crystal & symmetry & system & expt. & method & remark & result \\
\hline
La3LuSe6 & Pnnm & (110) surface & - & r²SCAN & may be polar & specific surface energy 0.76 J m-2 \\
trigonal Mg$_{2}$CdO$_{3}$ & P$\bar{3}$m1, #164 & - & - & HSE & - & calculated band gap 3.68 eV \\
hexagonal Fe$_{2}$Be$_{3}$B & P6$_{3}$/mmc, #194 & elements: metals & - & r²SCAN & - & minimum swap energy ΔE$_{swap}$ over pairs of unlike atoms 0.13 eV \\
tetragonal Hf$_{2}$NbTe$_{2}$ & I4/mmm, #139 & (001)-oriented surface & - & r²SCAN & - & H adsorption energy (r2SCAN) 0.56 eV; ΔE_OOH* (r2SCAN) 4.106 eV; r²SCAN adsorption energy difference ΔE_H − ΔE_OOH -3.55 eV \\
monoclinic TmPt$_{3}$Si$_{2}$ & C2/m, #12 & - & - & r²SCAN & - & volume per atom 16.5 Å³ per atom \\
monoclinic CuP$_{2}$ & P2$_{1}$/c, #14 & ISPIN = 1 & CuP2 (P21/c): density = 4.2 g/cm³ & r²SCAN & - & density 4.35 g cm⁻³; cohesive energy (E$_{coh}$) 3.73 eV atom⁻¹ \\
monoclinic In$_{2}$Se$_{5}$ & C2/m, #12 & - & - & r2SCAN+rVV10 & - & enthalpy of formation -0.43 eV atom⁻¹ \\
M'-TaTbO4 & - & - & - & HSE06 (on a learned potential's structures, which DFT didn't relax again where its forces were small, with any size correction from that potential's own relaxations, and in HSE06's lattice) & - & HSE06-calculated migration energy E$_{m}$ of Cu_i along the easiest route 0.617 eV \\
Y10C3Bi4 & I4/mmm & - & - & r²SCAN & - & net spin moment 0.00 μ_B/atom \\
(041)-oriented Ga2AuTm surface & Cmcm & - & - & r²SCAN & - & E$_{vac}$ − E$_{F}$ 3.97 eV \\
tetragonal Ca$_{3}$Ta$_{2}$O$_{8}$ & I4$_{1}$/a, #88 & Ag interstitial & - & r2SCAN, against HSE06's band edges & - & E$_{C}$ − E$_{D}$ 1.24 eV; acceptor level above the VBM 4.75 eV; depth of the defect's deepest level from the nearer band edge 1.24 eV \\
triclinic Sb(N$_{3}$)$_{3}$ & P$\bar{1}$, #2 & (1$\bar{1}$0)-oriented surface & - & r2SCAN+rVV10 & - & specific surface energy 0.18 J m-2 \\
monoclinic InSbS$_{2}$ & P2$_{1}$/m, #11 & - & - & r2SCAN+rVV10 & - & density 4.85 g cm⁻³; E$_{compound}$ − E$_{competing}$ phases 32 meV atom⁻¹; cohesive energy (E$_{coh}$) 3.42 eV atom⁻¹ \\
hexagonal La$_{2}$Si$_{3}$O$_{9}$ & P6$_{3}$/m, #176 & - & - & PBE0 & - & calculated smallest valence-to-conduction band separation at the same k-point 7.21 eV; calculated band gap with SOC 7.01 eV; density 4.07 g cm⁻³; E$_{compound}$ − E$_{competing}$ phases 35 meV atom⁻¹ \\
monoclinic Zr$_{4}$AsTe$_{5}$ & C2/m, #12 & - & - & r2SCAN+rVV10 & - & net spin moment 0.00 μ_B/atom \\
monoclinic Hf$_{3}$SnO$_{8}$ & P2, #3 & - & - & r2SCAN+rVV10 & - & bulk elastic modulus 187 GPa \\